formula & symmetry & case & method & remark & surface energy per unit area [J/m2] & expt. \\
\hline
WTaN₂ & P3m1, trigonal & (11-20) slab, thickness t = 4.5 Å & MACE-MPA-0 (machine-learned potential) & - & 1.27 & - \\
titanium monoxide (TiO) & P-62m, hexagonal & (10-10) slab, thickness t = 11.4 Å & MACE-MPA-0 (machine-learned potential) & - & 1.14 & - \\
zinc-blende gallium phosphide & F-43m, cubic & (110) slab, thickness t = 11.5 Å & SevenNet-l3i5 (machine-learned potential) & - & 0.68 & surface energy = 1.9 J/m² (zinc-blende, (110) face) \\
Al4P2AsSb & R3m & (11-20) surface, 10.0 Å film & PBE+D3(BJ) & doubtful: it includes the strain energy of another functional's geometry & 0.87 & - \\
In₆P₃SbAs₂ & P31m, trigonal & (10-10) slab, thickness t = 19.2 Å & PBEsol & - & 0.50 & - \\
Pt₂Nb & Immm, orthorhombic & (001) slab, thickness t = 8.5 Å & PBE & - & 2.24 & - \\
rutile titanium dioxide & - & (101) slab, thickness t = 5.0 Å & PBE & - & 0.79 & TiO2 (rutile, P42/mnm): mean surface energy = 2.2 J/m² (calorimetry) \\
Ga₂In₃P₂As₃ & R3m, rhombohedral & (11-20) slab, thickness t = 6.2 Å & PBEsol & - & 0.64 & - \\
WMoSi4 & Cmmm & (010) surface, 11.8 Å film & PET-MAD-S 1.6 (machine-learned potential) & - & 2.11 & - \\
AlIn₂As₂Sb & Imm2, orthorhombic & (100) slab, thickness t = 4.4 Å & LDA & doubtful: it includes the strain energy of another functional's geometry & 0.56 & - \\
NiPdSi₂ & Pmn2₁, orthorhombic & (100) slab, thickness t = 5.1 Å & LDA & doubtful: it includes the strain energy of another functional's geometry & 1.94 & - \\
L12 Ag₃Mg & Pm-3m, cubic & (111) slab, thickness t = 9.4 Å & LDA & doubtful: it includes the strain energy of another functional's geometry & 1.11 & - \\